Computed values

ordered Zr0.5Ti0.5O2 (P21212, orthorhombic) by DFT (r2SCAN) -> elastic modulus c11 308 GPa, elastic modulus c12 176 GPa, elastic modulus c13 179 GPa, elastic modulus c22 336 GPa, elastic modulus c23 123 GPa, elastic modulus c33 285 GPa
In2S3 (P61, hexagonal) by r2SCAN+rVV10 -> elastic modulus c11 46.6 GPa, elastic modulus c12 23.7 GPa, elastic modulus c13 18.3 GPa, elastic modulus c33 43.5 GPa, elastic modulus c44 17.1 GPa